DFT results

According to hybrid DFT (HSE06), a neutral missing C atom (site 1 of 2) in monoclinic Zr$_8$C$_3$N$_4$ (space group C2/m, No. 12) (30-atom cell, from the pure elements) (remark: doubtful: it includes the strain energy of another functional's geometry) has a formation energy of 2.1 eV.
At the DFT (PBEsol) level, a Ta dopant on a Hf site in monoclinic HfBa$_2$Se$_4$ (space group P2$_1$/m, No. 11) (1 in 4) (remark: doubtful: the moment doesn't fit the electron count, so bands are partly filled on this k-mesh) shows a net spin moment of the cell of 0.667 μB and a largest spin moment on one atom of 0.253 μB.
At the DFT (PBEsol) level, FeAl5 (space group Pmma) shows a lowest optical phonon at the zone centre (negative if imaginary) of 101.2 cm⁻¹.
At the hybrid DFT (HSE06) level, tetragonal MoNb$_8$ (space group I4/mmm, No. 139) shows a calculated band gap of 0.0 eV.
At the DFT (PBEsol) level, a Ru dopant on a Fe site (next to 3 Fe and 5 Si) in cubic Fe$_{11}$Si$_5$ (space group Pm-3m, No. 221) (1 in 22) shows a density of states within about 0.4 eV of the Fermi level of 0.766 states/eV per atom, a spin polarisation near the Fermi level of 37.14 %, a net spin moment of the cell of 24.38 μB and a largest spin moment on one atom of 2.569 μB.
At the MS0 level, the (001) monoclinic ordered PbS$_{0.75}$Se$_{0.25}$ surface (space group P2$_1$/m, No. 11) (11.9 Å film) shows an electron affinity of 3.1 eV.
At the DFT (r2SCAN) level, the (10-10) rhombohedral Nb$_2$Ta$_2$Hf surface (space group R-3m, No. 166) (10.9 Å film) shows a mean distance to the nearest neighbour of 2.702 Å, a distance between the film's outermost nuclei of 9.479 Å and a shortest distance between two atoms of 2.330 Å.
According to MS0, a neutral missing Hf atom in orthorhombic ordered Hf$_{0.5}$Ti$_{0.5}$SiO$_4$ (space group C222, No. 21) (48-atom cell) has a net spin moment of the cell of 4.001 μB and a largest spin moment on one atom of 1.086 μB.
At the DFT (LDA) level, a Mn dopant on a Si site (site 2 of 5) in 15R-SiC (space group R3m, No. 160) (1 in 20) shows a net spin moment of the cell of 3.005 μB and a largest spin moment on one atom of 2.633 μB.
At the RS-DDH level, a neutral missing Al atom (site 2 of 2) in orthorhombic ordered In$_{0.25}$Al$_{0.75}$N (space group Amm2, No. 38) (32-atom cell) shows a calculated gap between filled and empty levels of 1.005 eV, a net spin moment of the cell of 3 μB and a largest spin moment on one atom of 0.551 μB.
At the DFT (PBEsol) level, a neutral missing Sr atom (site 2 of 2) in trigonal Fe$_2$NbSr$_3$O$_9$ (space group P-3m1, No. 164) (45-atom cell) shows a density of states within about 0.4 eV of the Fermi level of 0.251 states/eV per atom, a spin polarisation near the Fermi level of -20.93 %, a net spin moment of the cell of 20.39 μB and a largest spin moment on one atom of 2.755 μB.
At the DFT (r2SCAN) level, the (010) monoclinic ordered In$_{0.8}$Ga$_{0.2}$P$_{0.2}$Sb$_{0.8}$ surface (space group Cm, No. 8) (8.9 Å film) shows a surface energy of 0.5 J/m².
At the DFT (r2SCAN) level, a neutral P-on-Co antisite in monoclinic RuCoP$_2$ (space group P2$_1$/m, No. 11) (32-atom cell, from the pure elements) shows a formation energy of 2.9 eV.
At the DFT (r2SCAN) level, the (110) tetragonal AlCo$_4$Ti$_5$ surface (space group P4/mmm, No. 123) (8.1 Å film) (remark: doubtful) shows a surface energy of 2.2 J/m².
At the SevenNet-0 (machine-learned potential) level, MgRuIn2 (space group Cmcm) shows a volume of 20 Å³ per atom.
According to r2SCAN+D3(BJ), an O dopant on a F site (next to 1 Zn) in tetragonal ZnFr$_2$F$_4$ (space group I4/mmm, No. 139) (1 in 20) has a net spin moment of the cell of 1 μB and a largest spin moment on one atom of 0.812 μB.